crystal & space group & system & method & remark & result \\
\hline
AlH(CH3) at the Al-terminated (100) surface of RuAl precovered by 2.5 acac per nm² & - & 1.61 nm² cell, acac: acetylacetonate & r2SCAN+rVV10//rev-vdW-DF2 & the same calculation in rev-vdW-DF2 missed its lab check on clean surfaces & formation energy (against Al(s) and CH4(g)) -0.89 eV \\
AlN(000-1) under H coverage & - & neutral Sb atom on N's site, θ(H) = 3/4 of atop sites, 1.00 nm² surface cell & rev-vdW-DF2//r2SCAN+rVV10 & r2SCAN+rVV10 missed its lab check; includes a rearrangement of the surface & segregation energy from the fifth atomic layer to the top atomic layer (a covered site) (negative if favourable) -3.93 eV; segregation energy from the fifth atomic layer to the top atomic layer (a threefold site) (negative if favourable) -5.32 eV; segregation energy from the fifth atomic layer to the third atomic layer (negative if favourable) -0.37 eV \\
ordered Hf0.5Zr0.5O2 & Pc, no. 7 & La–Al defect pair (La(Zr)–Al(Zr)), polar orthorhombic phase, Hf and Zr in alternate (001) planes, charge -1, spin 1/2, about C1 symmetry, nucleus: Al with 4 O at 1.82 to 1.87 Å, part of the defect, 2.82 Å from the atom with the most spin & HSE06 hybrid DFT & this charge is never the stable one; the isotropic part lacks core polarization & isotropic ²⁷Al hyperfine coupling a -11.9 MHz; axial ²⁷Al hyperfine coupling b (A∥ = a + 2b) 0.78 MHz \\
VSi2 & P6222, no. 180 & C40 structure, uniaxial tension along [10-10], all other stress components relaxed & r2SCAN meta-GGA & - & transverse strain (along [-12-10], at 15% tensile strain) -1.9 %; transverse strain (along [-12-10], at 17.5% tensile strain) -2.1 %; transverse strain (along [-12-10], at 20% tensile strain) -2.0 % \\
SiH3SiH2_ad on the Si termination of tetragonal MoSi2(112) already bearing Br adatoms at an areal density of 6.5 nm⁻² & - & surface cell area 1.24 nm² & rev-vdW-DF2 & the surface itself rearranges; the layer rearranges into a higher form than its reference, and a lower one may exist; the layer has a lower arrangement that the search missed & net Bader charge on the adsorbate 0.14 e; work function change on adsorption -0.27 eV; highest harmonic wavenumber of the adsorbate 2179 cm-1 \\
gaseous CoCp(NCMe)⁻ & - & anion of: (acetonitrile)(cyclopentadienyl)cobalt & ωB97M-V//ωB97X-D3(BJ) & - & ground-state spin multiplicity 2 \\
Ga at the Cu(111)/TiN(111) coincidence interface with Ti-terminated TiN & - & area per solute 0.66 nm², supercell with 4:3 surface cells, rotation angle 30°, in-plane strains in TiN of -2.4% and -2.4% & r2SCAN meta-GGA & this method missed its lab check; an idealized interface, with no sites tried inside the TiN; the conductor would break within itself first & Rice-Wang change in the work of separation per solute atom (negative if embrittling) (solute on the TiN fracture surface) 0.28 eV; change in the work of separation per area (solute on the TiN fracture surface) 0.07 J/m² \\
gas-phase ligand exchange MnCp2 + AlH3 → MnHCp + AlH2Cp & - & - & ωB97M-V//ωB97X-D3(BJ) & not checked against measurements; a ground state's spin is unsure & reaction enthalpy at 298 K 30.9 kJ/mol; Gibbs energy of reaction at 100 °C and 1 bar 23.3 kJ/mol; Gibbs energy of reaction at 200 °C and 1 bar 20.1 kJ/mol; Gibbs energy of reaction at 300 °C and 1 bar 16.8 kJ/mol; Gibbs energy of reaction at 400 °C and 1 bar 13.3 kJ/mol \\
clean Al(111) & - & ordered monolayer of the sulfonic acid C6H6O3S (R-SO3H → RSO3* + ½ H2, R = phenyl), 3.63 molecules/nm², 1 per cell & r2SCAN+rVV10 on rev-vdW-DF2 geometries & this kind of calculation missed its lab check; such changes were mostly too negative; a thicker slab binds a little more weakly & change in work function on coating -1.58 eV \\
short-circuited stack of SrO-terminated SrRuO3(001) bottom electrode, tetragonal P4mm PbTiO3 (001) film and Au(001) top electrode & - & 17 cation planes with TiO2 terminal layers, cubic perovskite SrRuO3 plus fcc Au taking the film's in-plane lattice constant, abrupt single-domain, P down, numbering from the interface with negative polarization bound charge & r2SCAN+rVV10 & not checked against measurements; the top electrode is strained by up to 5.7% & out-of-plane polar cation-anion offset in cation plane 1 0.25 Å; out-of-plane polar cation-anion offset in cation plane 2 0.23 Å; out-of-plane polar cation-anion offset in cation plane 3 0.25 Å; out-of-plane polar cation-anion offset in cation plane 4 0.28 Å; out-of-plane polar cation-anion offset in cation plane 5 0.23 Å; out-of-plane polar cation-anion offset in cation plane 6 0.28 Å \\
α-Ga2O3 (R-3c) with Al on 6.25% of the Ga sites (2.6×10²¹ cm⁻³) & - & periodic array of neutral dopants, at the undoped r2SCAN lattice, no spin-orbit coupling & HSE06 on r2SCAN geometries & not checked against measurements & shift of the valence band edge on doping (aligned at the host's cores) 0.020 eV; spectral weight kept by the valence band edge 98 %; share of the valence band edge on Al 0.1 %; shift of the conduction band edge on doping (aligned at the host's cores) 0.079 eV; spectral weight kept by the conduction band edge 99 %; share of the conduction band edge on Al 1.4 % \\
gaseous ZrCpBr3 & - & name: tribromo(cyclopentadienyl)zirconium & binary-encounter-Bethe (BEB) theory on G0W0 levels//ωB97X-D3(BJ) & not checked against measurements & peak total electron-impact ionization cross section 28.8 Å²; electron energy at the peak of the ionization cross section 66 eV \\
reaction [Y(H3SiO4)(H2O)7]²⁺ ⇌ [Y(H3SiO4)(OH)(H2O)6]⁺ + H⁺ in aqueous solution & - & ligand, in any protonation state: silicate & r2SCAN-D4/SMD//B3LYP-D4 with 12 explicit outer waters & the same calculation in ωB97M-V/SMD missed its lab check; the method's mean absolute error on like measurements is 2.6 log units & pKa at 25 °C 5.3 \\
InGaZnO4 (amorphous) & - & O atom (bonded to 2 In and 2 Ga; 3.59 Å from the defect) at interstitial H (charge -1; as H on metal; nearest metals Ga at 1.7 Å, Zn at 1.7 Å, Zn at 2.7 Å, Ga at 3.3 Å and Ga at 3.3 Å) & HSE06 on r2SCAN geometries & such values missed their lab check; a learned potential made the glass; usually not the lowest form at this charge; includes a lasting rearrangement of the glass & quadrupole coupling C_Q of ¹⁷O 2.71 MHz \\
a-In–Ga–Zn–O with cation ratio In:Ga:Zn = 3:2:1 & - & Ga atom (bonded to 5 O; 2.92 Å from the defect) at interstitial H (charge -1; as H on metal; nearest metals In at 1.8 Å, In at 1.9 Å, Ga at 2.9 Å, Ga at 3.0 Å and Ga at 3.1 Å) & r2SCAN meta-GGA & not checked against measurements; a learned potential made the glass; usually not the lowest form at this charge; includes a lasting rearrangement of the glass; without the cell's charged background, about 0.2 eV higher per unit of positive charge; with the core hole its sign may differ & initial-state Ga 1s binding-energy shift (relative to its element's mean in the defect-free film) 0.08 eV; initial-state Ga 1s binding-energy shift (relative to the same atom without the defect) 0.04 eV \\
tetragonal GeO2 & - & N–N defect pair (N(O)–N(O)), charge 0, spin 1, about C2h symmetry, nucleus: N with 3 Ge at 1.91 to 1.94 Å, part of the defect and with the most spin, mean of 2 alike & HSE06 hybrid DFT & - & isotropic ¹⁴N hyperfine coupling a 16.9 MHz; axial ¹⁴N hyperfine coupling b (A∥ = a + 2b) 21.2 MHz; quadrupole coupling eQVzz/h of ¹⁴N 3.89 MHz; field-gradient asymmetry η 0.08; net spin on the atom (in its Voronoi cell) 0.898 electrons; net s spin on the atom (in its PAW sphere) 0.023 electrons \\
α-cristobalite SiO2(101) slab with 4.9 single Si–OH groups per square nanometer of surface & - & reaction O-Ti(OMe)3* + H2O → O-Ti(OH)(OMe)2* + MeOH (co-reactant's ligand exchange; following O-H* + Ti(OMe)4 → O-Ti(OMe)3* + MeOH; the grafted Ti is bonded to one O and one OH of the surface), 1.63 nm² supercell & transition-state theory on HSE06-D3(BJ)//r2SCAN+rVV10 with a CCSD(T) cluster correction & r2SCAN+rVV10 missed its lab check on barriers; the products lie above the transition state & log10 of the rate of crossing the barrier in s⁻¹ (from the gas at 1 Torr, per free site, 200 °C) 4.5; log10 of the rate of crossing the barrier in s⁻¹ (from the gas at 1 Torr, per free site, 300 °C) 4.0; log10 of the rate of crossing the barrier in s⁻¹ (from the gas at 1 Torr, per free site, 400 °C) 3.6; log10 of the rate constant of crossing the barrier in s⁻¹ (from the adsorbed state, 100 °C) 7.3; log10 of the rate constant of crossing the barrier in s⁻¹ (from the adsorbed state, 200 °C) 8.3; log10 of the rate constant of crossing the barrier in s⁻¹ (from the adsorbed state, 300 °C) 8.9 \\
MgF2(110) & - & reaction Mg* + F* + iPrOH(g) → Mg(OiPr)* + HF(g) at a top Mg atom (originally bonded to 5 F), 1.58 nm² cell & r2SCAN+rVV10 & not checked against measurements & reaction energy of the ligand's uptake 0.34 eV \\
CH2CHNH2 on the Al-terminated (100) surface of NiAl & - & - & RPBE//rev-vdW-DF2 & the same calculation in rev-vdW-DF2 missed its lab check on binding energies & harmonic free energy of adsorption at 10 Pa (200 °C) -0.33 eV; harmonic free energy of adsorption at 10 Pa (300 °C) -0.04 eV; harmonic free energy of adsorption at 10 Pa (400 °C) 0.25 eV \\
ZrO2(-111) (monoclinic, clean surface) & - & Si atom (in SiH3; bonded to 3 H, and to O of the surface) of reacted SiH3Cl (split into SiH3 (on O) and Cl (on Zr)), coverage 0.75 × 10¹⁴ cm⁻² & r2SCAN ΔSCF on r2SCAN+rVV10 geometries & its lab check passed, but had no case like this; other products may be lower & core-level Si 2p3/2 binding energy (from the vacuum level of the adsorbate-free surface, calibrated to one measured line) 106.37 eV \\
zinc blende gallium phosphide & - & Tc at the Ga position, charge -1, spin 1/2, about C3v symmetry, nucleus: Tc with 4 P at 2.29 to 2.33 Å, part of the defect and with the most spin & PBEsol on HSE06 geometries & transition-metal guests' couplings missed their lab check; the orbital term is left out, and may be large & isotropic ⁹⁹Tc hyperfine coupling a -42.5 MHz; axial ⁹⁹Tc hyperfine coupling b (A∥ = a + 2b) 91.4 MHz \\
Zn-Hf co-doped wurtzite AlN with 16.7% Zn and 16.7% Hf on the cation sites & - & (0001) thin film, +3% epitaxial strain, one Al32Zn8Hf8N48 SQS supercell, lowest unconstrained path found for ferroelectric switching of 48 f.u. & DFT-LDA & not checked against measurements & switching barrier 56.1 meV per formula unit \\
In dopant at the fcc-Cu Σ27[1-10](115) STGB & - & most stable site, solute coverage of 1 atom per 1.00 nm² & r2SCAN meta-GGA & - & shortest In-Cu distance from the solute 2.59 Å; Bader charge of the In solute 0.43 e; Voronoi volume of the In solute 13.9 Å³ \\
non-crystalline In-Zn oxide of metal composition In:Zn = 1:3 & - & Zn atom (bonded to 4 O; 1.95 Å from the defect) at an O vacancy (charge +2; the missing O was bonded to 1 In and 4 Zn; nearest metals Zn at 2.0 Å, Zn at 2.1 Å, Zn at 2.3 Å, In at 2.4 Å and Zn at 3.0 Å) & r2SCAN meta-GGA & not checked against measurements; a learned potential made the glass; includes a lasting rearrangement of the glass; without the cell's charged background, about 0.2 eV higher per unit of positive charge; with the core hole its sign may differ & initial-state Zn 1s binding-energy shift (relative to its element's mean in the defect-free film) 0.26 eV; initial-state Zn 1s binding-energy shift (relative to the same atom without the defect) -0.05 eV \\